First-principles data

Formula	Symmetry	System	Theory	Work function [eV]
Sc3ReC4	Immm, no. 71	(112) facet	DFT (r2SCAN)	3.60
CuAgAl	P4/nmm, no. 129	(110) facet	DFT (r2SCAN)	4.40
Cs2La2S3	P-3m1, no. 164	(0001) facet	r2SCAN+rVV10	2.61
Ti6GeSi	P-4, no. 81	(110) facet	DFT (r2SCAN)	3.69